crystal & case & method & remark & bond distance of the new Ga-O bond in the product state [angstrom] \\
\hline
hydroxylated β-Ga$_{2}$O$_{3}$(010) with 5.8 terminal and 5.8 bridging OH/nm² & reaction O-H* + GaMe2(OiPr) → O-GaMe(OiPr)* + CH4 (first ligand exchange), slab model with a 1.37 nm² lateral cell & r²SCAN+rVV10 & a surface atom is also pulled from its site; other bonds change too & 2.14 \\